DFT results

## intermetallic CaNiGa4 (001) surface in Pmma, 13.6 Å film
BEEF-vdW results
work function: 3.41 eV